Calculations on Zn3Hg3SeTe5 [No. 156] with r2SCAN yield a formation energy per atom of -0.4 eV atom⁻¹.